DFT results

Calculations on CS$_{2}$ (P4$_{2}$/mnm, #136) with SCAN+rVV10 yield a volume of 26 Å³/atom.
Calculations on LaNiCoSn2 intermetallic (No. 129) with DFT-PBEsol yield a formation energy of -0.5 eV/atom.